DFT results

tetragonal Cr₂GaZn (I4/mmm, No. 139); PET-OMat-S (machine-learned potential); Θ_D (elastic) 306.0 K
cubic NiReSn (F-43m, No. 216); r2SCAN; Θ_D (elastic) 291.9 K
tetragonal AsCo₂ (I4/mmm, No. 139); SevenNet-l3i5 (machine-learned potential); Θ_D (elastic) 330.5 K
tetragonal GaInTi₂ (P4/mmm, No. 123); vdW-DF2; Θ_D (elastic) 342.3 K
AlGaN2 (P3m1); r2SCAN; Θ_D (elastic) 757.3 K
triclinic Br₆CsGa (P1, No. 1); r2SCAN; Θ_D (elastic) 79.20 K
cubic FeGaHfPd (F-43m, No. 216); r2SCAN (remark: not the ground state); Θ_D (elastic) 294.8 K
orthorhombic CoNbNi (Cmcm, No. 63); r2SCAN; Θ_D (elastic) 436.6 K
tetragonal HfNbSnTi (P4mm, No. 99); HSE12; Θ_D (elastic) 315.5 K
hexagonal CGaLi (P6₃/mmc, No. 194); PBEsol; Θ_D (elastic) 493.3 K
Sn3O4 (Pbam); PBEsol; Θ_D (elastic) 257.1 K
orthorhombic Br₃Cs₂Tl (Immm, No. 71); r2SCAN; Θ_D (elastic) 107.0 K
hexagonal CsIrS₂ (P6₃/mmc, No. 194); HSE06; Θ_D (elastic) 290.3 K
TiCrNi6 (Pmm2); PET-OMat-S (machine-learned potential); Θ_D (elastic) 483.7 K
orthorhombic Ag₆Au₂P (Immm, No. 71); PBEsol; Θ_D (elastic) 204.6 K
monoclinic Hf₂W (C2/m, No. 12); PBEsol; Θ_D (elastic) 263.6 K